Simulation summary

formula & symmetry & case & theory & remark & result \\
\hline
RuAl intermetallic & Pm-3m & defect pair of interstitial oxygen and off-center fluorine substituting for ruthenium, CsCl type structure, 108-site supercell, 2.90 Å apart, sharing no host neighbours, F beside 2 Al, O beside 2 Al & RPBE on rescaled r²SCAN geometries & not checked against measurements; may include binding to the vacancy beside F & binding energy of the complex (positive if association is favoured) 1.184 eV \\
Ru & P63/mmc & F-H pair (F off-centre on a vacant Ru site and interstitial H), 96-site supercell, 2.23 Å apart, sharing no host neighbours, F beside 3 Ru, H beside 5 Ru & PBEsol on rescaled r²SCAN geometries & not checked against measurements; may include binding to the vacancy beside F; the interaction reaches far, so further shells and periodic images may matter & binding energy of the complex (positive if association is favoured) 0.465 eV \\
Cu & Fm-3m & pair of substitutional tungsten atoms on the Cu sublattice, 108-site supercell, pair separation 4.42 Å, lattice-site separation 4.37 Å, 2 common host neighbors & RPBE on rescaled r²SCAN geometries & the same calculation in r2SCAN missed its lab check on indium's pairs in Cu and Ag; the interaction reaches far, so further shells and periodic images may matter & binding energy of the complex (positive if association is favoured) 0.204 eV \\
Al & Fm-3m & Co_Al-N_i pair, cell with 108 lattice sites, defect–defect distance 4.30 Å, 1 bridging host atom, N 4-fold coordinated to Al & DFT-r2SCAN & not checked against measurements; may not be converged with the k-mesh & binding energy of the complex (positive if association is favoured) 0.022 eV \\
Mo & Im-3m & pair of oxygen interstitials, supercell with 108 lattice sites & DFT-r2SCAN & not checked against measurements; the interaction reaches far, so further shells and periodic images may matter & E$_b$ of the most stable configuration found (E$_b$ > 0 for attraction) 0.944 eV \\
one S atom on free-standing graphene with a four-atom hole (one C and its three neighbours) & - & - & rev-vdW-DF2 on r²SCAN+rVV10 geometries & barely checked against measurements & binding energy at the most stable site (relative to the free atom, positive if bound) 4.78 eV; lowest-energy-site energy relative to adsorption on the pristine layer -3.95 eV \\
Co & Fm-3m & Mn_Co-O_i pair, 108 sites, d = 3.09 Å, 3 shared host neighbours, O 6-fold coordinated by Co, parallel magnetic moments & DFT-r2SCAN & not checked against measurements; r2SCAN overstates cobalt's moment & binding energy of the complex (positive if association is favoured) 0.008 eV \\